Relaxed structures from a DFT study of Zn on Ga's site at the Ga core of the 90° Shockley partial in GaSb (F-43m)

They can include metastable forms and reference structures, such as a clean host or a free molecule. Learned potentials proposed many of the starting structures, and made any amorphous part.

The defect in the dipole's cell (Ga287Sb288Zn, charge -1), relaxed in r2SCAN:
576
Lattice="21.2393 -21.3152 0.0118 23.7565 21.3152 -0.032 0 0 17.3492" pbc="T T T"
Sb 22.122 -18.209 0.013
Ga 24.599 -17.312 0.011
Sb 24.491 -14.654 0.008
Sb 16.976 -14.637 0.012
Ga 19.487 -13.749 0.014
Ga 26.957 -13.719 0.001
Sb 11.883 -11.087 0.023
Sb 19.446 -11.087 0.01
Sb 26.921 -11.077 -0.002
Ga 21.956 -10.205 0.006
Sb 29.427 -7.563 -0.006
Sb 21.985 -7.546 0.007
Ga 24.492 -6.655 0.002
Ga 31.918 -6.702 0.015
Ga 9.287 -6.581 0.022
Ga 16.979 -6.641 0.001
Sb 31.966 -4.051 0.014
Sb 17.098 -3.981 -0.004
Sb 24.611 -3.994 0.001
Sb 9.257 -3.93 0.029
Ga 4.151 -3.105 0.019
Ga 19.646 -3.113 0
Ga 27.12 -3.096 -0.007
Sb 20.003 -0.465 0
Ga 1.234 0.446 0.036
Sb 22.847 3.1 -0.004
Sb 38.351 3.065 0.006
Sb 15.51 3.218 -0.004
Ga 17.985 4.047 -0.002
Ga 25.37 4.009 -0.005
Ga 40.849 4.019 -0.009
Sb 33.098 6.61 0.024
Sb 18.062 6.681 0.002
Sb 25.493 6.665 -0.002
Ga 28.015 7.547 0.002
Ga 35.629 7.534 -0.004
Ga 20.544 7.561 -0.005
Sb 20.571 10.208 0.001
Sb 28.057 10.209 0
Ga 15.607 11.044 0.024
Ga 23.056 11.107 -0.007
Ga 30.574 11.1 0.014
Sb 23.021 13.763 -0.01
Sb 30.554 13.764 -0.002
Ga 18.053 14.573 -0.015
Ga 25.514 14.657 -0.011
Sb 25.409 17.314 -0.018
Ga 20.403 18.182 -0.016
Sb 3.774 -0.448 0.097
Ga 8.616 0.443 0.069
Ga 33.071 3.917 0.07
Sb 15.582 13.681 0.066
Ga 34.466 -3.261 0.187
Ga 14.925 0.656 0.334
Sb 34.984 -0.681 0.693
Ga 12.615 0.645 1.301
Sb 37.622 -0.654 1.92
Sb 13.232 -3.858 1.984
Sb 11.874 3.147 2.02
Sb 30.626 -11.099 2.142
Ga 13.19 -6.525 2.11
Sb 31.102 -0.495 2.121
Sb 23.724 -0.444 2.149
Ga 26.273 0.461 2.092
Ga 42.514 0.471 2.141
Ga 7.032 4.056 2.119
Ga 14.283 4.138 2.128
Ga 9.417 7.588 2.093
Ga 24.121 18.192 2.149
Sb 18.39 -18.193 2.18
Ga 20.881 -17.295 2.183
Sb 20.755 -14.642 2.178
Sb 28.189 -14.621 2.153
Ga 15.66 -13.791 2.181
Ga 23.249 -13.757 2.173
Sb 15.652 -11.104 2.171
Sb 23.203 -11.101 2.17
Ga 33.126 -10.289 2.157
Ga 18.177 -10.206 2.182
Ga 25.692 -10.203 2.17
Ga 10.625 -10.144 2.194
Sb 33.113 -7.663 2.163
Sb 25.716 -7.551 2.169
Sb 10.643 -7.451 2.172
Sb 18.212 -7.534 2.186
Ga 20.739 -6.658 2.178
Ga 28.209 -6.672 2.16
Sb 5.453 -3.966 2.201
Sb 20.865 -3.995 2.182
Sb 28.303 -4.016 2.161
Ga 38.004 -3.269 2.168
Ga 30.797 -3.154 2.186
Ga 15.836 -3.072 2.157
Ga 23.39 -3.094 2.166
Ga 7.967 -3.035 2.205
Sb 16.399 -0.449 2.237
Ga 18.885 0.437 2.198
Ga 5.092 0.452 2.249
Sb 4.597 3.097 2.169
Sb 19.14 3.094 2.169
Sb 26.632 3.108 2.151
Ga 36.935 3.865 2.168
Ga 21.634 3.996 2.167
Ga 29.202 3.971 2.16
Sb 29.293 6.645 2.162
Sb 36.885 6.573 2.157
Sb 14.349 6.75 2.164
Sb 21.757 6.652 2.165
Ga 31.839 7.513 2.206
Ga 16.842 7.555 2.172
Ga 24.254 7.56 2.166
Sb 16.852 10.188 2.187
Sb 24.299 10.22 2.166
Sb 31.87 10.207 2.179
Ga 19.327 11.084 2.17
Ga 26.804 11.116 2.165
Sb 19.289 13.731 2.169
Sb 26.785 13.778 2.162
Ga 21.762 14.634 2.16
Ga 29.294 14.685 2.166
Sb 21.652 17.287 2.151
Sb 23.775 20.851 2.16
Ga 35.587 -6.817 2.275
Sb 34.287 3.013 2.292
Sb 35.561 -4.186 2.375
Sb 7.677 -0.365 2.401
Ga 33.548 0.447 2.609
Sb 12.663 -0.387 3.851
Ga 12.11 -2.995 4.211
Sb 41.227 -0.465 4.245
Ga 29.869 0.45 4.242
Ga 38.654 0.452 4.203
Ga 10.672 4.103 4.214
Sb 10.653 6.732 4.248
Ga 24.608 -17.308 4.35
Sb 16.973 -14.652 4.343
Sb 24.484 -14.658 4.343
Ga 19.486 -13.762 4.344
Ga 26.961 -13.768 4.336
Sb 19.45 -11.102 4.342
Sb 26.908 -11.122 4.334
Ga 29.389 -10.253 4.318
Ga 14.4 -10.159 4.335
Ga 21.958 -10.216 4.339
Sb 21.991 -7.557 4.338
Sb 29.381 -7.621 4.328
Sb 14.417 -7.472 4.307
Ga 31.881 -6.85 4.332
Ga 24.492 -6.657 4.335
Sb 31.882 -4.233 4.329
Sb 24.61 -4.001 4.33
Sb 9.421 -3.782 4.349
Ga 27.113 -3.106 4.326
Sb 27.381 -0.451 4.302
Ga 1.252 0.456 4.329
Sb 15.431 3.093 4.273
Sb 22.863 3.103 4.331
Sb 38.319 3.097 4.321
Sb 8.205 3.223 4.32
Ga 17.915 3.978 4.331
Ga 25.388 4.007 4.323
Ga 40.845 4.004 4.309
Sb 18.031 6.633 4.339
Sb 25.512 6.671 4.327
Ga 20.518 7.528 4.332
Ga 35.63 7.515 4.337
Ga 13.126 7.594 4.332
Ga 28.035 7.565 4.326
Sb 13.117 10.218 4.338
Sb 20.556 10.181 4.333
Sb 28.088 10.238 4.328
Ga 23.041 11.091 4.334
Ga 30.612 11.151 4.337
Sb 23.009 13.747 4.331
Sb 30.625 13.839 4.327
Ga 18.052 14.594 4.347
Ga 25.499 14.641 4.327
Sb 25.383 17.296 4.322
Ga 20.409 18.198 4.315
Sb 22.131 -18.206 4.35
Sb 11.884 -11.102 4.354
Ga 16.962 -6.609 4.357
Ga 9.397 -6.49 4.35
Sb 39.216 -4.073 4.362
Sb 17.058 -3.938 4.365
Ga 4.113 -3.12 4.353
Ga 19.625 -3.09 4.351
Sb 3.758 -0.46 4.35
Sb 19.983 -0.442 4.418
Ga 15.143 0.419 4.381
Ga 22.531 0.452 4.357
Sb 30.432 3.066 4.357
Sb 33.091 6.598 4.407
Ga 15.617 11.028 4.365
Sb 15.602 13.655 4.406
Ga 34.291 -3.288 4.54
Ga 33.054 3.902 4.467
Ga 8.786 0.65 4.677
Sb 33.802 -0.694 5.064
Ga 11.071 0.638 5.68
Sb 31.151 -0.668 6.261
Sb 37.664 -0.504 6.435
Ga 42.494 0.454 6.421
Sb 11.814 3.132 6.364
Ga 9.428 7.571 6.437
Sb 18.363 -18.207 6.514
Ga 20.862 -17.311 6.517
Sb 20.743 -14.654 6.517
Sb 28.189 -14.617 6.519
Ga 23.239 -13.771 6.514
Ga 15.709 -13.744 6.513
Sb 15.679 -11.076 6.497
Sb 23.192 -11.114 6.511
Sb 30.63 -11.106 6.484
Ga 33.116 -10.255 6.519
Ga 10.627 -10.16 6.524
Ga 18.201 -10.199 6.51
Ga 25.681 -10.22 6.5
Sb 25.699 -7.57 6.505
Sb 33.108 -7.628 6.528
Sb 10.637 -7.466 6.522
Sb 18.236 -7.538 6.505
Ga 20.759 -6.659 6.507
Ga 28.191 -6.709 6.499
Ga 13.176 -6.552 6.494
Sb 28.255 -4.066 6.501
Sb 5.433 -4.001 6.51
Sb 20.886 -4.001 6.502
Sb 13.22 -3.862 6.485
Ga 30.743 -3.269 6.477
Ga 37.961 -3.169 6.51
Ga 7.935 -3.055 6.499
Ga 23.409 -3.1 6.502
Sb 23.75 -0.452 6.514
Ga 26.256 0.48 6.493
Sb 4.597 3.11 6.509
Sb 19.119 3.087 6.504
Sb 26.614 3.123 6.502
Ga 14.299 3.995 6.458
Ga 21.628 3.985 6.496
Ga 29.164 4.009 6.496
Ga 37.041 3.992 6.528
Ga 7.045 4.062 6.517
Sb 14.326 6.646 6.48
Sb 21.753 6.646 6.5
Sb 29.279 6.673 6.506
Sb 36.952 6.66 6.503
Ga 16.811 7.519 6.507
Ga 24.255 7.546 6.496
Ga 31.817 7.551 6.542
Sb 16.839 10.161 6.531
Sb 24.299 10.206 6.499
Sb 31.861 10.231 6.516
Ga 19.321 11.054 6.502
Ga 26.804 11.098 6.497
Sb 19.297 13.701 6.5
Sb 26.777 13.76 6.493
Ga 21.76 14.641 6.497
Ga 29.285 14.655 6.491
Sb 21.654 17.299 6.49
Ga 24.127 18.204 6.49
Sb 23.801 20.867 6.464
Ga 35.595 -6.805 6.579
Sb 35.566 -4.174 6.647
Ga 15.814 -3.012 6.554
Sb 7.338 -0.439 6.61
Ga 4.859 0.447 6.556
Ga 18.667 0.445 6.579
Sb 34.519 3.064 6.637
Sb 16.064 -0.35 6.733
Ga 35.237 0.492 6.945
Sb 11.073 -0.414 8.198
Ga 30.135 0.453 8.543
Sb 14.448 -7.516 8.642
Ga 11.719 -3.007 8.554
Sb 27.55 -0.454 8.594
Sb 41.385 -0.468 8.627
Ga 38.902 0.436 8.555
Sb 30.47 3.095 8.636
Ga 10.686 4.08 8.553
Sb 10.645 6.709 8.604
Ga 13.13 7.549 8.645
Sb 22.122 -18.21 8.688
Ga 24.599 -17.313 8.686
Sb 24.49 -14.655 8.682
Sb 16.978 -14.641 8.687
Ga 19.488 -13.753 8.689
Ga 26.956 -13.721 8.674
Sb 11.883 -11.091 8.698
Sb 19.449 -11.091 8.685
Sb 26.921 -11.078 8.672
Ga 14.41 -10.193 8.67
Ga 21.958 -10.208 8.68
Ga 29.412 -10.209 8.652
Sb 29.427 -7.563 8.668
Sb 21.99 -7.548 8.681
Ga 24.495 -6.656 8.677
Ga 31.918 -6.703 8.69
Ga 9.311 -6.616 8.695
Ga 16.988 -6.647 8.676
Sb 31.966 -4.051 8.689
Sb 39.205 -4.103 8.655
Sb 9.216 -3.953 8.697
Sb 17.11 -3.986 8.669
Sb 24.616 -3.994 8.675
Ga 4.154 -3.104 8.695
Ga 19.659 -3.111 8.674
Ga 27.123 -3.096 8.667
Sb 20.006 -0.462 8.674
Ga 1.232 0.446 8.71
Ga 22.518 0.456 8.657
Sb 8.268 3.102 8.657
Sb 22.85 3.103 8.67
Sb 38.351 3.063 8.681
Sb 15.511 3.228 8.672
Ga 33.072 3.916 8.745
Ga 17.988 4.049 8.673
Ga 25.373 4.012 8.67
Ga 40.849 4.016 8.666
Sb 33.098 6.609 8.699
Sb 18.062 6.683 8.677
Sb 25.497 6.669 8.672
Ga 35.63 7.529 8.671
Ga 20.545 7.562 8.67
Ga 28.019 7.552 8.677
Sb 13.123 10.178 8.655
Sb 20.572 10.209 8.676
Sb 28.063 10.215 8.674
Ga 15.606 11.042 8.698
Ga 23.058 11.108 8.667
Ga 30.582 11.103 8.689
Sb 15.581 13.679 8.74
Sb 23.023 13.764 8.665
Sb 30.559 13.772 8.673
Ga 18.051 14.572 8.659
Ga 25.516 14.657 8.664
Sb 25.412 17.314 8.657
Ga 20.401 18.182 8.659
Sb 3.774 -0.449 8.774
Ga 8.6 0.421 8.752
Ga 34.465 -3.261 8.862
Ga 14.942 0.666 9.015
Sb 34.983 -0.682 9.368
Ga 12.654 0.651 10.024
Sb 37.621 -0.655 10.595
Sb 13.232 -3.857 10.678
Sb 11.874 3.149 10.696
Sb 28.189 -14.623 10.825
Ga 23.249 -13.758 10.848
Sb 15.656 -11.11 10.846
Sb 23.204 -11.102 10.845
Sb 30.625 -11.099 10.816
Ga 33.125 -10.29 10.832
Ga 25.693 -10.203 10.845
Sb 33.113 -7.663 10.838
Sb 25.717 -7.551 10.844
Ga 28.21 -6.672 10.835
Ga 13.182 -6.546 10.773
Sb 28.304 -4.015 10.837
Ga 38.003 -3.27 10.843
Ga 15.862 -3.051 10.818
Ga 23.396 -3.094 10.839
Sb 31.102 -0.495 10.796
Sb 23.727 -0.443 10.824
Ga 26.276 0.462 10.766
Ga 42.513 0.471 10.815
Sb 4.598 3.097 10.844
Sb 19.143 3.098 10.845
Sb 26.633 3.109 10.826
Ga 36.935 3.863 10.843
Ga 21.638 3.998 10.842
Ga 29.203 3.972 10.835
Ga 7.033 4.052 10.795
Ga 14.284 4.14 10.808
Sb 29.294 6.646 10.837
Sb 36.885 6.572 10.833
Sb 21.759 6.655 10.84
Sb 14.348 6.751 10.841
Ga 9.416 7.59 10.767
Ga 16.842 7.555 10.847
Ga 24.256 7.563 10.841
Sb 24.302 10.222 10.84
Ga 19.326 11.084 10.844
Ga 26.808 11.118 10.841
Sb 19.288 13.731 10.843
Sb 26.79 13.781 10.837
Ga 21.762 14.634 10.835
Ga 29.3 14.686 10.847
Sb 21.652 17.287 10.825
Ga 24.121 18.192 10.823
Sb 23.774 20.851 10.834
Sb 18.39 -18.194 10.855
Ga 20.882 -17.296 10.858
Sb 20.756 -14.644 10.853
Ga 15.661 -13.796 10.855
Ga 10.627 -10.154 10.872
Ga 18.181 -10.21 10.855
Sb 10.638 -7.458 10.862
Sb 18.218 -7.538 10.861
Ga 35.587 -6.817 10.95
Ga 20.745 -6.66 10.851
Sb 5.462 -3.965 10.874
Sb 20.873 -3.996 10.855
Ga 30.797 -3.154 10.861
Ga 7.977 -3.024 10.921
Sb 16.407 -0.434 10.919
Ga 18.898 0.442 10.876
Ga 5.09 0.452 10.926
Ga 31.84 7.512 10.882
Sb 16.852 10.188 10.862
Sb 31.87 10.207 10.856
Sb 35.56 -4.186 11.05
Sb 34.287 3.012 10.967
Sb 7.681 -0.358 11.094
Ga 33.548 0.447 11.285
Sb 12.655 -0.382 12.559
Ga 12.115 -2.991 12.922
Sb 41.228 -0.465 12.92
Ga 29.87 0.451 12.916
Ga 38.654 0.453 12.877
Ga 10.671 4.109 12.893
Sb 10.652 6.737 12.92
Sb 22.131 -18.206 13.025
Ga 24.608 -17.307 13.026
Sb 16.973 -14.652 13.019
Sb 24.484 -14.658 13.017
Ga 19.486 -13.762 13.019
Ga 26.961 -13.767 13.009
Sb 11.884 -11.1 13.034
Sb 19.45 -11.102 13.018
Sb 26.908 -11.121 13.008
Ga 29.389 -10.253 12.992
Ga 14.399 -10.156 13.002
Ga 21.958 -10.216 13.014
Sb 21.991 -7.557 13.014
Sb 29.381 -7.62 13.003
Sb 14.416 -7.468 12.979
Ga 31.881 -6.85 13.006
Ga 24.492 -6.657 13.01
Ga 16.962 -6.608 13.025
Ga 9.398 -6.487 13.046
Sb 31.882 -4.232 13.004
Sb 39.217 -4.072 13.036
Sb 24.61 -4 13.005
Sb 17.06 -3.937 13.034
Ga 4.117 -3.119 13.03
Ga 19.626 -3.089 13.017
Ga 27.112 -3.105 13.001
Sb 3.758 -0.459 13.027
Sb 27.381 -0.451 12.977
Ga 1.252 0.456 13.002
Ga 22.535 0.452 13.032
Sb 15.432 3.092 12.952
Sb 22.864 3.104 13.006
Sb 30.432 3.067 13.032
Sb 38.32 3.097 12.996
Sb 8.205 3.225 12.997
Ga 17.916 3.978 13.008
Ga 25.389 4.008 12.998
Ga 40.845 4.005 12.984
Sb 18.032 6.633 13.014
Sb 25.512 6.672 13.002
Ga 20.518 7.529 13.007
Ga 35.63 7.517 13.013
Ga 13.125 7.596 13.008
Ga 28.035 7.566 13.002
Sb 13.117 10.22 13.013
Sb 20.557 10.181 13.007
Sb 28.088 10.239 13.004
Ga 15.617 11.029 13.04
Ga 23.042 11.092 13.009
Ga 30.612 11.153 13.016
Sb 23.01 13.748 13.004
Sb 30.626 13.84 13.009
Ga 18.052 14.595 13.021
Ga 25.5 14.641 13.002
Sb 25.386 17.297 12.993
Ga 20.41 18.199 12.989
Sb 9.425 -3.78 13.052
Sb 19.988 -0.442 13.095
Ga 15.142 0.418 13.069
Ga 33.055 3.903 13.142
Sb 33.092 6.599 13.083
Sb 15.602 13.656 13.08
Ga 34.291 -3.288 13.215
Ga 8.804 0.658 13.372
Sb 33.802 -0.694 13.74
Ga 11.075 0.644 14.414
Sb 31.151 -0.667 14.936
Sb 11.817 3.146 15.037
Sb 37.665 -0.503 15.11
Ga 42.495 0.455 15.095
Ga 14.301 4.002 15.136
Ga 9.429 7.574 15.112
Sb 23.802 20.867 15.139
Sb 18.363 -18.205 15.189
Ga 20.862 -17.31 15.192
Sb 20.742 -14.653 15.193
Sb 28.188 -14.611 15.192
Ga 23.239 -13.769 15.189
Ga 15.707 -13.738 15.187
Sb 15.676 -11.069 15.171
Sb 23.192 -11.113 15.187
Sb 30.631 -11.104 15.159
Ga 33.117 -10.253 15.194
Ga 18.198 -10.194 15.183
Ga 25.681 -10.22 15.175
Ga 10.626 -10.146 15.202
Sb 25.698 -7.57 15.18
Sb 33.109 -7.627 15.203
Sb 10.643 -7.453 15.213
Sb 18.231 -7.533 15.179
Ga 20.754 -6.657 15.18
Ga 28.19 -6.71 15.174
Ga 13.185 -6.52 15.159
Sb 28.253 -4.066 15.177
Sb 5.433 -4 15.185
Sb 20.879 -3.999 15.176
Sb 13.219 -3.846 15.187
Ga 30.742 -3.269 15.152
Ga 37.962 -3.168 15.185
Ga 7.935 -3.06 15.219
Ga 23.403 -3.101 15.176
Ga 15.796 -3.03 15.215
Sb 23.749 -0.452 15.19
Ga 4.864 0.448 15.231
Ga 26.255 0.48 15.168
Sb 4.598 3.112 15.184
Sb 19.119 3.084 15.18
Sb 26.613 3.123 15.177
Ga 21.627 3.983 15.171
Ga 29.164 4.009 15.171
Ga 37.041 3.994 15.203
Ga 7.043 4.07 15.192
Sb 21.751 6.644 15.174
Sb 14.329 6.651 15.156
Sb 29.279 6.673 15.181
Sb 36.952 6.662 15.179
Ga 16.813 7.522 15.183
Ga 24.253 7.545 15.171
Ga 31.817 7.554 15.217
Sb 16.841 10.164 15.206
Sb 24.297 10.205 15.173
Sb 31.862 10.233 15.194
Ga 19.322 11.056 15.177
Ga 26.802 11.097 15.173
Sb 19.298 13.702 15.174
Sb 26.774 13.758 15.168
Ga 21.761 14.642 15.171
Ga 29.28 14.657 15.171
Sb 21.656 17.3 15.163
Ga 24.129 18.205 15.162
Ga 35.595 -6.804 15.254
Sb 35.567 -4.173 15.322
Sb 7.337 -0.438 15.29
Ga 18.663 0.441 15.254
Sb 34.52 3.066 15.311
Sb 16.068 -0.365 15.41
Ga 35.238 0.493 15.619
Sb 11.037 -0.464 16.871
Zn 11.738 -3.016 17.238
Ga 38.903 0.437 17.23
Ga 30.134 0.453 17.218
Ga 10.686 4.085 17.229
Ga 14.408 -10.18 17.343
Ga 29.413 -10.209 17.327
Sb 14.441 -7.506 17.316
Sb 39.207 -4.101 17.329
Sb 27.548 -0.455 17.269
Sb 41.386 -0.467 17.302
Ga 22.514 0.453 17.332
Sb 8.264 3.115 17.33
Sb 30.47 3.095 17.311
Sb 10.646 6.712 17.279
Ga 13.13 7.552 17.32
Sb 13.124 10.18 17.33
